[DFT (PBEsol)] Sr4GeSeCl2 in P2/m: volume per atom = 30.3 A^3/atom
[DFT (r2SCAN)] ordered InSb0.2As0.8 in I4/mmm: volume per atom = 24.1 A^3/atom
[DFT (PBEsol)] IrPt8 in I4/mmm: volume per atom = 14.9 A^3/atom
[DFT (PBEsol)] ordered Ga0.875Al0.125N in Cm, under 8 GPa: volume per atom = 10.8 A^3/atom